Simulation summary

rev-vdW-DF2 gives interstitial sulfur beneath the stepped Rh(211) surface (1.4 S atoms/nm², most stable site 2.15 to 4.3 Å deep) (remark: metastable, as a structure with a displaced host atom lies lower) a vibrational frequency of S in the fixed host (lowest of three modes) of 427 cm⁻¹, a vibrational frequency of S in the fixed host (middle of three modes) of 450 cm⁻¹ and a vibrational frequency of S in the fixed host (highest of three modes) of 466 cm⁻¹.
rev-vdW-DF2 predicts that subsurface interstitial S under the Si-terminated C49-TiSi2(021) surface (axes a < c < b, 1.2 S atoms/nm², most stable site 2.37 to 4.73 Å deep) (remark: the real surface would probably be partly covered by its own adatoms; metastable, as a structure with a displaced host atom lies over 1 eV lower) has a vibrational frequency of S in the fixed host (lowest of three modes) of 262 cm⁻¹, a vibrational frequency of S in the fixed host (middle of three modes) of 417 cm⁻¹ and a vibrational frequency of S in the fixed host (highest of three modes) of 439 cm⁻¹.